Simulation summary

Crystal & System & Method & Remark & Result \\
\hline
a-SiO$_{2}$ terminated by OH at an areal density of 4.1 nm⁻² & band of the rock of CH3 bonded to N (the lower in wavenumber of 2 such; one mode per cell) at the reacting site after the step (O)2Hf(NEtMe)2* + H2O → (O)2Hf(NEtMe)(OH)* + HNEtMe (earlier: Hf(NEtMe)4 binds at O-H and loses NEtMe as HNEtMe, then the grafted group loses NEtMe as HNEtMe to another O-H), lateral cell size 1.5 nm² & PBEsol & not checked against measurements; one small patch, and a learned potential made the glass; the product may have lower forms; rough, from few k-points & absolute IR intensity A per cell (E ∥ surface, both directions summed) 4.0 km/mol \\
otherwise H-terminated Si(110) & band of the Ge-Cl stretch of Cl bonded to Ge (one mode per cell) at the reacting site after the step SiH2Cl2(g) → SiH2Cl* + Cl* (at two bonded surface atoms (bare Ge and bare Ge)), lateral cell size 1.3 nm² & rev-vdW-DF2 & not checked against measurements; the product may have lower forms; less sure, as it couples to atoms that were held & absolute IR intensity A per cell (E-field perpendicular to the surface) 2.9 km/mol \\